First-principles data

compound	system	theory	remark	IIR per cell (E ⊥ surface) [km/mol]
α-cristobalite SiO2(101) with 4.9 single silanols per nm²	band of the Si-O stretch of OH bonded to Si (mixed with the motion of the slab's own bonds; bend of OH bonded to Si; 2 modes per cell) at the reacting site before the step O-SiMe3* + ZnEt2 → O-ZnEt* + SiMe3Et (earlier: SiMe3(NMe2) binds at O-H and loses NMe2 as HNMe2), 1.6 nm² cell	GGA-PBEsol	not checked against measurements	2.8